Simulation summary

## Bi3SbSe3Te3 (#6)
PBE+D3(BJ) results
formation energy: -0.26 eV/atom

## SbP4TaO10 (#7)
DFT-r2SCAN results
formation energy: -1.79 eV/atom

## ordered Ge0.25Si0.75 (#8)
DFT-PBEsol results
formation energy: 0.01 eV/atom

## MoZr2CN2 (#156)
DFT-PBE results
remark: doubtful: it includes the strain energy of another functional's geometry
formation energy: -1.07 eV/atom

## MoZr2HfO8 (#115)
DFT-r2SCAN results
remark: doubtful: it includes the strain energy of another functional's geometry
formation energy: -3.33 eV/atom

## CaIn2Te4 (I-4)
DFT-PBEsol results
formation energy: -0.57 eV/atom

## Al3NiRhCo (#156)
DFT-PBE results
remark: doubtful: it includes the strain energy of another functional's geometry
formation energy: -0.71 eV/atom

## B3P2N (Cmc21)
DFT (LDA) results
remark: doubtful: it includes the strain energy of another functional's geometry
formation energy: -0.55 eV/atom